Simulation summary

compound, space group, method, result
Ca-Au-In-Pb compound Ca4AuInPb2, R-3m, r²SCAN, σ_abs/V for a small spherical nanoparticle in water at λ = 400–700 nm 29 μm²/μm³; σ_abs/V for a small spherical nanoparticle in water at λ = 700–1350 nm 3.3 μm²/μm³
Ba-Pt-Ga compound Ba2PtGa7, P-4m2, r²SCAN, N(EF) including spin-orbit coupling 0.44 per eV per atom